First-principles data

## Ba-doped polar orthorhombic Hf0.5Zr0.5O2 (Pca2₁) with Ba on 6.25% of cation sites and charge-compensating vacancies on 3.12% of O sites, (111) film, +2% biaxial strain, Hf15Zr15Ba2O62 SQS cell, single domain, axis 1 = long axis, axis 3 ∥ P (fluorite reference)
r2SCAN+rVV10 results
remark: not checked against measurements; the polar phase is strongly distorted
C44: 76 GPa
C55: 51 GPa
C66: 67 GPa

## La–Gd co-doped polar o-phase ZrO2 (Pca2_1) with La on 3.12% and Gd on 3.12% of cation sites, compensated by vacancies on 1.56% of O sites, stress-free, one Zr30LaGdO63 SQS, monodomain, 1 = long axis, 3 = polarization direction with fluorite as the nonpolar reference
LDA results
remark: not checked against measurements
C44: 82 GPa
C55: 84 GPa
C66: 114 GPa

## layered Y-doped Pca2₁ ZrO2, Y on 6.25% of cation sites filling adjacent cation planes ⊥ b in turn, with compensating vacancies on 1.56% of O sites, fully relaxed (zero stress), Zr30Y2O63 supercell, single ferroelectric domain, Voigt axes 1 ∥ long lattice vector and 3 ∥ P counted from fluorite
LDA results
remark: not checked against measurements
C44: 81 GPa
C55: 80 GPa
C66: 115 GPa

## o-ZrO2 (Pca2₁, polar) with 3.12% of O sites vacant and uncompensated, epitaxial (111) film, -2% in-plane biaxial strain, Zr32O62 supercell, single domain, 1 = long axis, 3 = direction of P with fluorite as reference
PBEsol results
remark: not checked against measurements
C44: 84 GPa
C55: 96 GPa
C66: 131 GPa

## Pca2₁ Hf0.5Zr0.5O2 with 6.25% Ge on the cation sites, (111) film, -2% biaxial strain, Hf15Zr15Ge2O64 SQS cell, single domain, axis 1 = long axis, axis 3 ∥ P (fluorite reference)
r2SCAN+rVV10 results
remark: not checked against measurements
C44: 85 GPa
C55: 71 GPa
C66: 119 GPa

## La,Nb-codoped polar orthorhombic HfO2 (Pca2₁) with 6.25% La and 6.25% Nb on the cation sites, (001) film, 0% biaxial strain, Hf28La2Nb2O64 SQS cell, single domain, axis 1 = long axis, axis 3 ∥ P (fluorite reference)
LDA results
remark: not checked against measurements
C44: 90 GPa
C55: 91 GPa
C66: 131 GPa

## polar orthorhombic (Pca21) HfO2 with Y on 6.25% of the cation sites, Gd on 6.25% of the cation sites and compensating vacancies on 3.12% of the O sites, stress-free, one quasi-random Hf28Y2Gd2O62 cell, single domain, axis 1 the long one and 3 along the polarization as counted from fluorite
HSE06 results
remark: not checked against measurements
C44: 81 GPa
C55: 63 GPa
C66: 103 GPa

## polar orthorhombic (Pca21) Hf0.5Zr0.5O2 with Gd on 12.5% of the cation sites and compensating vacancies on 3.12% of the O sites, stress-free, one quasi-random Hf14Zr14Gd4O62 cell, single domain, axis 1 the long one and 3 along the polarization as counted from fluorite
r2SCAN results
remark: not checked against measurements
C44: 74 GPa
C55: 57 GPa
C66: 96 GPa

## Sr-doped polar orthorhombic ZrO2 (Pca2₁) with Sr on 6.25% of cation sites and charge-compensating vacancies on 3.12% of O sites, (001) film, -2% biaxial strain, Zr30Sr2O62 SQS cell, single domain, axis 1 = long axis, axis 3 ∥ P (fluorite reference)
r2SCAN results
remark: not checked against measurements
C44: 84 GPa
C55: 79 GPa
C66: 110 GPa

## Si,Ti-codoped polar orthorhombic HfO2 (Pca2₁) with 3.12% Si and 3.12% Ti on the cation sites, stress-free, one Hf30SiTiO64 SQS, monodomain, 1 = long axis, 3 = polarization direction with fluorite as the nonpolar reference
r2SCAN+rVV10 results
remark: not checked against measurements
C44: 89 GPa
C55: 73 GPa
C66: 120 GPa

## polar orthorhombic (Pca21) Hf0.5Zr0.5O2 with Ba on 3.12% of the cation sites and compensating vacancies on 1.56% of the O sites, (001) film at -1% biaxial strain, one quasi-random Zr16Hf15BaO63 cell, single domain, axis 1 the long one and 3 along the polarization as counted from fluorite
LDA results
remark: not checked against measurements
C44: 90 GPa
C55: 94 GPa
C66: 130 GPa

## polar orthorhombic (Pca21) HfO2 with La on 6.25% of the cation sites and compensating vacancies on 1.56% of the O sites, (001) film at +3% biaxial strain, one quasi-random Hf30La2O63 cell, single domain, axis 1 the long one and 3 along the polarization as counted from fluorite
r2SCAN+rVV10 results
remark: not checked against measurements
C44: 79 GPa
C55: 32 GPa
C66: 79 GPa

## Pca2₁ ZrO2 with 6.25% Ce on the cation sites, (001) film, 0% biaxial strain, Zr30Ce2O64 SQS cell, single domain, axis 1 = long axis, axis 3 ∥ P (fluorite reference)
r2SCAN+rVV10 results
remark: not checked against measurements
C44: 85 GPa
C55: 84 GPa
C66: 119 GPa

## Ba-doped polar orthorhombic Hf0.25Zr0.75O2 (Pca2₁) with Ba on 6.25% of cation sites and charge-compensating vacancies on 3.12% of O sites, stress-free, one Zr23Hf7Ba2O62 SQS, monodomain, 1 = long axis, 3 = polarization direction with fluorite as the nonpolar reference
LDA results
remark: not checked against measurements
C44: 84 GPa
C55: 81 GPa
C66: 105 GPa

## Pca2₁ ZrO2 with 6.25% Si on the cation sites, (001) film, -3% biaxial strain, Zr30Si2O64 SQS cell, single domain, axis 1 = long axis, axis 3 ∥ P (fluorite reference)
r2SCAN results
remark: not checked against measurements
C44: 85 GPa
C55: 92 GPa
C66: 120 GPa

## polar orthorhombic (Pca21) HfO2 with Sc on 6.25% of the cation sites and compensating vacancies on 1.56% of the O sites, (001) film at +2% biaxial strain, one quasi-random Hf30Sc2O63 cell, single domain, axis 1 the long one and 3 along the polarization as counted from fluorite
PBEsol results
remark: not checked against measurements
C44: 80 GPa
C55: 67 GPa
C66: 101 GPa

## polar orthorhombic (Pca21) Hf0.5Zr0.5O2 with La on 6.25% of the cation sites, Ti on 3.12% of the cation sites and compensating vacancies on 1.56% of the O sites, stress-free, one quasi-random Zr15Hf14La2TiO63 cell, single domain, axis 1 the long one and 3 along the polarization as counted from fluorite
r2SCAN+rVV10 results
remark: not checked against measurements
C44: 84 GPa
C55: 75 GPa
C66: 110 GPa

## Gd-doped polar orthorhombic Hf0.5Zr0.5O2 (Pca2₁) with Gd on 6.25% of cation sites and charge-compensating vacancies on 1.56% of O sites, (111) film, +2% biaxial strain, Hf15Zr15Gd2O63 SQS cell, single domain, axis 1 = long axis, axis 3 ∥ P (fluorite reference)
r2SCAN results
remark: not checked against measurements
C44: 76 GPa
C55: 49 GPa
C66: 91 GPa

## Lu-doped polar orthorhombic ZrO2 (Pca2₁) with Lu on 6.25% of cation sites and charge-compensating vacancies on 1.56% of O sites, stress-free, one Zr30Lu2O63 SQS, monodomain, 1 = long axis, 3 = polarization direction with fluorite as the nonpolar reference
r2SCAN results
remark: not checked against measurements
C44: 80 GPa
C55: 74 GPa
C66: 108 GPa

## Al–Ga co-doped polar o-phase Hf0.5Zr0.5O2 (Pca2_1) with Al on 6.25% and Ga on 6.25% of cation sites, compensated by vacancies on 3.12% of O sites, stress-free, one Hf14Zr14Al2Ga2O62 SQS, monodomain, 1 = long axis, 3 = polarization direction with fluorite as the nonpolar reference
LDA results
remark: not checked against measurements
C44: 63 GPa
C55: 56 GPa
C66: 79 GPa

## Pca2₁ ZrO2 with 12.5% Sn on the cation sites, stress-free, one Zr28Sn4O64 SQS, monodomain, 1 = long axis, 3 = polarization direction with fluorite as the nonpolar reference
r2SCAN results
remark: not checked against measurements
C44: 83 GPa
C55: 62 GPa
C66: 109 GPa

## Pca2₁ HfO2 with 3.12% Ce on the cation sites, stress-free, one Hf31CeO64 SQS, monodomain, 1 = long axis, 3 = polarization direction with fluorite as the nonpolar reference
r2SCAN+rVV10 results
remark: not checked against measurements
C44: 98 GPa
C55: 97 GPa
C66: 138 GPa

## Mg-doped polar orthorhombic Hf0.5Zr0.5O2 (Pca2₁) with Mg on 3.12% of cation sites and charge-compensating vacancies on 1.56% of O sites, (001) film, -3% biaxial strain, Zr16Hf15MgO63 SQS cell, single domain, axis 1 = long axis, axis 3 ∥ P (fluorite reference)
r2SCAN results
remark: not checked against measurements
C44: 89 GPa
C55: 97 GPa
C66: 143 GPa

## Sc-doped polar orthorhombic ZrO2 (Pca2₁) with Sc on 6.25% of cation sites and charge-compensating vacancies on 1.56% of O sites, (111) film, -3% biaxial strain, Zr30Sc2O63 SQS cell, single domain, axis 1 = long axis, axis 3 ∥ P (fluorite reference)
LDA results
remark: not checked against measurements
C44: 80 GPa
C55: 90 GPa
C66: 125 GPa